| formula | space group | case | functional | calculated occupied-unoccupied gap [eV] |
|---|---|---|---|---|
| Rb2AgCuBr4Cl2 | I4/mmm | Te substituting for Cl, 1 in 8 | DFT-PBEsol | 0.000 |